Formula; Space group; Case; Functional; Remark; E_surf [J m⁻²]
rutile GeO2; P42/mnm; (100) surface, 4.4 Å film; LAK; doubtful: it includes the strain energy of another functional's geometry; 1.15
Al2Cu; C2/m; (100) surface, 11.9 Å film; PBEsol; -; 1.24
Pb2SnSe3; P-3m1; (11-20) surface, 4.3 Å film; PET-MAD-S 1.6 (machine-learned potential); -; 0.20
layered LCO; -; (11-20) slab, d_slab = 5.6 Å; RPBE; -; 1.87
rhombohedral Au4Ag; R-3m, No. 166; (10-11) slab, d_slab = 5.0 Å; MACE-MPA-0 (machine-learned potential); -; 0.79
tetragonal Nb5Te4; I4/m, No. 87; (001) slab, d_slab = 7.3 Å; PET-OMat-S (machine-learned potential); -; 1.04
CaF2-type cobalt disilicide; -; (111) slab, d_slab = 9.2 Å; PBEsol; -; 1.78
monoclinic ordered NiP0.5As0.5; C2/m, No. 12; (010) slab, d_slab = 5.2 Å; PET-OMat-S (machine-learned potential); -; 1.04
rock-salt TiN; Fm-3m; (001) surface, 4.2 Å film; PBE; -; 1.37
monoclinic BaAu2PbO4; C2/m, No. 12; (010) slab, d_slab = 3.8 Å; r2SCAN; doubtful: it includes the strain energy of another functional's geometry; 0.40
wurtzite ZnO; P63mc; (10-10) surface, 5.7 Å film; LDA; doubtful: it includes the strain energy of another functional's geometry; 0.97
ilmenite sodium bismuthate(V); -; (11-20) slab, d_slab = 11.2 Å; r2SCAN; -; 1.03
rhombohedral ordered Zr0.5Ti0.5N; R-3m, No. 166; (10-10) slab, d_slab = 3.6 Å; PET-OMAD-S (machine-learned potential); -; 2.70
LiCuClBr; P3m1; (11-20) surface, 3.9 Å film; PBEsol; -; 0.13
tetragonal LaPd2Al2; P4/nmm, No. 129; (100) slab, d_slab = 6.6 Å; PET-OMAD-S (machine-learned potential); -; 1.17
rhombohedral InAlPSb; R3m, No. 160; (11-20) slab, d_slab = 8.6 Å; PW91; doubtful: it includes the strain energy of another functional's geometry; 0.56
SrCaPCl; P4/mmm; (110) surface, 15.2 Å film; rSCAN; doubtful: it includes the strain energy of another functional's geometry; 0.33
hexagonal AlZr; P-6m2, No. 187; (11-20) slab, d_slab = 9.2 Å; optB86b-vdW; doubtful: it includes the strain energy of another functional's geometry; 1.48
orthorhombic TiTaCo2Si2; Pmn21, No. 31; (100) slab, d_slab = 3.6 Å; MACE-MPA-0 (machine-learned potential); -; 2.44
L12 Fe3Ni; -; (111) slab, d_slab = 6.0 Å; PBEsol; -; 2.50
rutile MgF2; P42/mnm; (110) surface, 13.1 Å film; PBE; doubtful: it includes the strain energy of another functional's geometry; 0.56
Ag2CeAs2; P-3m1; (11-20) surface, 6.5 Å film; PET-OMat-S (machine-learned potential); -; 0.79
hexagonal ZrN (zirconium mononitride); P63/mmc, No. 194; (10-10) slab, d_slab = 5.5 Å; MACE-MPA-0 (machine-learned potential); -; 1.64
rhombohedral ordered HgS0.5Te0.5; R3m, No. 160; (11-20) slab, d_slab = 4.4 Å; PET-MAD-S 1.6 (machine-learned potential); -; 0.13